First-principles data

When Te on O's site in monoclinic HfO2 (P21/c) (on the O site with 3 Hf neighbours at a mean 2.08 Å, net spin 0 μB at charge 0 and 1 μB at charge -1) is calculated with r2SCAN (remark: this method missed its lab check), the transition level above valence band (0/-1) is 4.54 eV and the transition level below conduction band (0/-1) is 0.05 eV.
When gallium on the silicon site (GaSi) in 4H-SiC (on the 2b site with 4 C neighbours at a mean 1.89 Å) is calculated with r²SCAN with HSE06 band edges + a polaron self-interaction correction (remark: may be too deep; the host's gap may be too narrow; this method missed its lab check), the transition level above valence band (0/-1) is 0.37 eV and the transition level below conduction band (0/-1) is 2.77 eV. When SiC (4H, P63mc) is measured, the defect level above the valence band is 0.3 eV (for Ga, acceptor) and the defect level above the valence band is 290 meV (for Ga, shallow acceptor).